DFT results

formula; space group; system; functional; result
CdₓMg₁₋ₓCN₂ (x = 0.1); R-3m; randomly substituted solid solution; DFT-HSE06; gaps to the conduction edge at other points (near k = (0.46, 0, 0.84)) 4.84 eV
Ba₃V₁.₈Nb₀.₂O₈; R-3m; randomly substituted solid solution; DFT-HSE06; "gaps to the conduction edge at other points (near k = (0.42, 0, 0.93)) 5.45 eV; gaps to the conduction edge at other points (Γ) 5.67 eV; gaps to the conduction edge at other points (zone-boundary point k = (0, 0.5, 1)) 5.67 eV"
(TaₓNb₁₋ₓ)₂O₅ (x = 0.25); C2/c; randomly substituted solid solution; DFT-HSE06; "gaps to the conduction edge at other points (near k = (0.17, 0.44, −0.08)) 4.28 eV; gaps to the conduction edge at other points (zone-boundary point k = (0.5, 0.5, 0)) 4.29 eV; gaps to the conduction edge at other points (near k = (0, 0.56, 0)) 4.29 eV; gaps to the conduction edge at other points (zone-boundary point k = (1, 0, 0)) 4.41 eV"
GaP₁₋ₓAsₓ (x = 0.109); F-43m; randomly substituted solid solution; DFT-HSE06; "gaps to the conduction edge at other points (L) 2.40 eV; gaps to the conduction edge at other points (near k = (0.35, 0.35, 0.35)) 2.61 eV"
(SbₓBi₁₋ₓ)₂Se₃ (x = 0.625); Pnma; randomly substituted solid solution; DFT-HSE06; "gaps to the conduction edge at other points (near k = (0, 0.14, 0)) 1.58 eV; gaps to the conduction edge at other points (near k = (0.27, 0.29, 0)) 1.59 eV; gaps to the conduction edge at other points (zone-boundary point k = (0.5, 0, 0)) 1.70 eV"
Ag₁.₁₂₅Cu₁.₈₇₅PS₄; Pmn2₁; randomly substituted solid solution; DFT-HSE06; gaps to the conduction edge at other points (near k = (0, 0, 0.4)) 2.51 eV
Hf(S₁₋ₓSeₓ)₂ (x = 0.6295); P-3m1; randomly substituted solid solution; DFT-HSE06; "gaps to the conduction edge at other points (M) 1.54 eV; gaps to the conduction edge at other points (near k = (0, 0.29, 0.26)) 1.76 eV"
BaₓSr₁₋ₓMoO₄ (x = 0.35); I4₁/a; randomly substituted solid solution; DFT-HSE06; gaps to the conduction edge at other points (near k = (0.38, 0.36, 1)) 5.55 eV
As2S1.5Se1.5; P21/c; random alloy; DFT-HSE06; "gaps to the conduction edge at other points (Γ) 2.32 eV; gaps to the conduction edge at other points (near k = (0.23, 0.31, −0.28)) 2.34 eV"
In0.75Ga6.25Te10; R32; random alloy; DFT-HSE06; "gaps to the conduction edge at other points (near k = (0, 0.6, 0.48)) 1.66 eV; gaps to the conduction edge at other points (Γ) 2.02 eV"
Hf(S₁₋ₓSeₓ)₂ (x = 0.3705); P-3m1; randomly substituted solid solution; DFT-HSE06; "gaps to the conduction edge at other points (M) 1.71 eV; gaps to the conduction edge at other points (near k = (0, 0.29, 0.26)) 1.93 eV"
ZnₓMg₁₋ₓGeP₂ (x = 0.125); I-42d; randomly substituted solid solution; DFT-HSE06; "gaps to the conduction edge at other points (near k = (0.14, 0, 1)) 2.16 eV; gaps to the conduction edge at other points (zone-boundary point k = (0.5, 0.5, 0)) 2.40 eV"
SrₓBa₁₋ₓWO₄ (x = 0.1); I4₁/a; randomly substituted solid solution; DFT-HSE06; "gaps to the conduction edge at other points (near k = (0.36, 0.54, 0)) 6.41 eV; gaps to the conduction edge at other points (near k = (0.3, 0.06, 1)) 6.58 eV"
BiSbTe₃; R-3m; randomly substituted solid solution; DFT-HSE06; "gaps to the conduction edge at other points (near k = (0, 0.07, 1.04)) 0.79 eV; gaps to the conduction edge at other points (zone-boundary point k = (0.5, 0, 0.5)) 0.90 eV; gaps to the conduction edge at other points (near k = (0.07, 0.07, 0)) 0.90 eV; gaps to the conduction edge at other points (near k = (0.23, 0, 0.8)) 1.00 eV"
MgWₓMo₁₋ₓO₄ (x = 0.35); P2/c; randomly substituted solid solution; DFT-HSE06; "gaps to the conduction edge at other points (near k = (0, 0.34, 0)) 4.18 eV; gaps to the conduction edge at other points (near k = (0.26, 0.36, −0.25)) 4.36 eV; gaps to the conduction edge at other points (near k = (0.5, 0.44, 0)) 4.36 eV; gaps to the conduction edge at other points (near k = (0.4, 0.29, 0.11)) 4.38 eV; gaps to the conduction edge at other points (Γ) 4.45 eV"
Cu₂SiSe₁.₁₂₅S₁.₈₇₅; Cc; randomly substituted solid solution; DFT-HSE06; "gaps to the conduction edge at other points (zone-boundary point k = (0, 1, 0)) 2.21 eV; gaps to the conduction edge at other points (near k = (0.6, 0, −0.59)) 2.34 eV; gaps to the conduction edge at other points (zone-boundary point k = (0.5, 0.5, −0.5)) 2.37 eV"
ZnₓMg₁₋ₓGeAs₂ (x = 0.75); I-42d; randomly substituted solid solution; DFT-HSE06; gaps to the conduction edge at other points (zone-boundary point k = (0.5, 0.5, 0)) 1.43 eV
Cu2Zn0.75Mg0.25SiS4; Pmn21; random alloy; DFT-HSE06; "gaps to the conduction edge at other points (near k = (0, 0, 0.4)) 3.05 eV; gaps to the conduction edge at other points (near k = (0, 0, 0.22)) 3.10 eV"
LaLu0.75Sc0.25O3; Pnma; random alloy; DFT-HSE06; gaps to the conduction edge at other points (zone-boundary point k = (0.5, 0, 0.5)) 6.45 eV
Hf0.743Zr0.257S2; P-3m1; random alloy; DFT-HSE06; "gaps to the conduction edge at other points (M) 1.92 eV; gaps to the conduction edge at other points (near k = (0, 0.29, 0.26)) 2.14 eV"
CuAlTe1.792S0.208; I-42d; random alloy; DFT-HSE06; "gaps to the conduction edge at other points (near k = (0.06, 0, 1)) 2.27 eV; gaps to the conduction edge at other points (zone-boundary point k = (0.5, 0.5, 0)) 2.39 eV"
ZnSnₓSi₁₋ₓP₂ (x = 0.75); I-42d; randomly substituted solid solution; DFT-HSE06; gaps to the conduction edge at other points (zone-boundary point k = (0.5, 0.5, 0)) 2.06 eV
Bi2Te1.133Se1.867; R-3m; random alloy; DFT-HSE06; gaps to the conduction edge at other points (zone-boundary point k = (0, 0, 1.5)) 1.02 eV
Cu₂ZnGe₀.₆₂₅Sn₀.₃₇₅S₄; I-42m; randomly substituted solid solution; DFT-HSE06; gaps to the conduction edge at other points (zone-boundary point k = (0.5, 0.5, 0)) 1.73 eV